First-principles data

Within r2SCAN+rVV10, GaBF4 in I-42m is found to have a density of 2.92 g/cc, an E_compound − E_competing phases of 43 meV atom⁻¹ and an energy of cohesion of 4.73 eV per atom. Within r2SCAN, Ba3Mn2O8 (barium manganate(V)) in R-3m, #166 is found to have an enthalpy of formation of -2.6 eV per atom. Within r2SCAN, interstitial H in ThCoSn in P-62m is found to have a H–host binding energy for a single guest atom of 0.49 eV, a volume change on inserting one H atom of 7.3 Å3 and a net cell magnetic moment change ΔM for one added H atom of 0.00 μ_B. Within r2SCAN+rVV10, NiAsSe3 in C2/m, #12 is found to have a density of 5.51 g/cc, an E_compound − E_competing phases of 96 meV atom⁻¹ and an energy of cohesion of 3.38 eV per atom. Within r2SCAN, SrZn3Ga in I4mm, #107 is found to have a crystal elongation from the Wulff construction of 1, a flatness of the Wulff construction of 1.11, a Wulff area fraction of the main facet family of 51 %, a mean specific surface energy of the Wulff polyhedron of 0.884 J m⁻², a 5 nm particle formation energy of -0.193 eV per atom and a particle sphericity from the Wulff construction of 0.95. The (011) surface of Na2ZnSiO4 in Pc was studied in r2SCAN+rVV10 (remark: may be polar), where its γ_surf equals 0.9 J m⁻². LiCu11(PO4)4 in Cm was studied in r2SCANh, where its calculated band gap equals 1.5 eV. ordered AuTe0.5S0.5 in Cm, #8 was studied in r2SCAN, where its calculated direct band gap equals 1.20 eV. A Li_Mg center in AgMg2AlTe4 in I-42m, #121 was studied in the study of a defect (r2SCAN+rVV10, against HSE06's band edges, with one trapped carrier's self-interaction removed), where its ΔH_f of the defect at E_F = E_VBM + E_g/2 in its most favorable growth limit equals -0.01 eV. xenotime-type scandium arsenate was studied in r2SCAN+rVV10, where its volume equals 11 Å³/atom. Measurements on HgSe (F-43m) find a band gap of 0.0 eV (zero-gap material). cinnabar-type HgSe in P3221 (gap: HSE06, wavelength: 589, thickness: 500) was studied in HSE06 (with r2SCAN's spin-orbit coupling added), where its calculated band-gap energy (incl. SOC) equals 1.40 eV and its calculated band gap indirectness with SOC (E_dir − E_g) equals 0.03 eV. Within the study of adsorption in BEEF-vdW (on RPBE's structures), the (0001) surface of Ta3AlC2 in P63/mmc (slab: large) is found to have a BEEF-vdW uncertainty in the adsorption energy of CO of 0.21 eV. The (010) surface of CdGaSbSe in Pca21 was studied in r2SCAN+rVV10, where its γ_surf equals 0.4 J m⁻². Within r2SCAN, LuPt2Ge in Pnma, #62 is found to have a total magnetic moment per atom of 0.0 Bohr magnetons per atom. Within r2SCAN+rVV10, a (111)-oriented surface of LaGeBi in Cmcm, #63 is found to have a γ_surf of 0.9 J m⁻². A neutral Ni vacancy in NiSeO4 in Cmcm was studied in r2SCAN, where its M_tot(with vacancy) − M_tot(pristine) equals 2.66 μ_B.